- amorphous In-Ga oxide (In:Ga = 1:5), O atom (bonded to 4 Ga; 2.69 Å from the defect) at interstitial H (charge +1; as a hydroxyl; nearest metals In at 2.4 Å, Ga at 2.5 Å, In at 2.6 Å, Ga at 3.0 Å and Ga at 3.4 Å): LAK on r2SCAN geometries (remark: such values missed their lab check; a learned potential made the glass) ¹⁷O quadrupole coupling C_Q (eQV_zz/h) -3.15 MHz
- HCN* on Co/Si-terminated CoSi(100): r2SCAN+rVV10//rev-vdW-DF2 (remark: the same calculation in rev-vdW-DF2 missed its lab check on binding energies; the slab's lower magnetic state isn't used) ΔG$_{ads}$ (harmonic approximation, 200 °C, 10 Pa) -0.27 eV, ΔG$_{ads}$ (harmonic approximation, 300 °C, 10 Pa) -0.02 eV, ΔG$_{ads}$ (harmonic approximation, 400 °C, 10 Pa) 0.22 eV
- zinc-blende GaAs in F-43m, interstitial Fe: DFT (r2SCAN) nearest-neighbor Fe-As distance (charge state +2) 2.46 Å, nearest-neighbor Fe-Ga distance (charge state +1) 2.52 Å, nearest-neighbor Fe-Ga distance (charge state 0) 2.46 Å
- am-InGaZnO$_{4}$, O atom (bonded to 2 Ga and 1 Zn; 3.67 Å from the defect) at an O vacancy (charge +2; the missing O was bonded to 2 In and 1 Zn; nearest metals In at 2.2 Å, Ga at 2.4 Å, Zn at 2.7 Å, Ga at 3.0 Å and In at 3.0 Å): DFT (r2SCAN) (remark: such values missed their lab check; a learned potential made the glass) ¹⁷O quadrupole coupling C_Q (eQV_zz/h) 5.66 MHz, quadrupolar asymmetry 0.28
- diffusion of the interstitial O along the coincidence interface of Al3Sc(111) with Ti-terminated TiN(111), matched at 1:4 surface cells, rotated by 0°, TiN strained by -3.4% and -3.4%: DFT (PBEsol) (remark: the same calculation in r2SCAN missed its lab check; an idealized interface) migration barrier E$_{m}$, [10-1] direction 0.88 eV, migration barrier E$_{m}$, [-12-1] direction 0.88 eV, migration barrier along the easiest direction, referenced to bulk 0.46 eV, migration barrier in the easiest direction minus the bulk's, plus the segregation energy -0.15 eV
- reaction Hf(N(CH3)2)(NH)* → Hf(N(CH3)2)N* + H* on Hf/N-terminated HfN(100): rev-vdW-DF2 (remark: this method missed its lab check; the program warned about an electronic state; the barrier may be too low, as DFT didn't follow the whole path) E$_{a}$ from the adsorbed reactant 1.20 eV
- SiH2Cl2 adsorbed on bare β-Ga2O3(010), coverage 0.73 per nm², intact: rev-vdW-DF2//r2SCAN+rVV10 (remark: not checked against measurements; the surface is metastable, as it has a lower form; at best metastable, as a reacted form is lower in r2SCAN+rVV10) adsorbate binding energy E$_{b}$ (more negative = stronger binding) -1.80 eV
- the gas-phase ion-pair formation e⁻ + WF(OH) → W(OH)⁺ + F⁻ + e⁻: CCSD(T)//ωB97X-D3(BJ) (remark: not checked against measurements; a ground state's spin is unsure) thermochemical threshold at 0 K 10.37 eV
- the reaction SiO* → O* + Si* on Mo(111): rev-vdW-DF2 (remark: this method missed its lab check) E$_{a}$ from the adsorbed reactant 0.45 eV, transition-state energy relative to the gas-phase reactant -3.67 eV
- bare (110) face of tungsten, reaction Mo(NtBu)2(NMe2)2 → C12H29MoN4* + H* (by C-H scission; Mo(NtBu)2(NMe2)2 = bis(tert-butylimido)bis(dimethylamido)molybdenum), 1.48 nm² cell: rev-vdW-DF2//r2SCAN+rVV10 (remark: r2SCAN+rVV10 missed its lab check on barriers) activation barrier relative to the adsorbed state 0.39 eV, transition-state energy referenced to the reactants at infinite separation -4.44 eV
- As2Se3 in C2/m, Cu on As's site, on the 4i site with 6 Se neighbours at a mean 2.68 Å, in the growth that favours it most, with chemical potentials relative to the elements of -0.33 eV for Cu and -0.22 eV for As: r2SCAN+rVV10 with HSE06 band edges (remark: the defect may not keep this charge in a larger cell; not checked against measurements) charge-state +3 formation energy (E$_{F}$ at the VB maximum) 0.58 eV
- the reaction Sc(Me-amd)Cp2* → Sc(CH3NC(CH3)NCH2)Cp2* + H* on Al/Sc-terminated Al3Sc(111), Me-amd: N,N'-dimethylacetamidinate: rev-vdW-DF2 C–H distance in the transition state, breaking bond 1.87 Å, ν‡ (magnitude of the imaginary frequency, fixed slab) 601 cm-1, q$_{Bader}$(ads) at the TS -0.47 e, zero-point energy correction to the forward activation energy -0.22 eV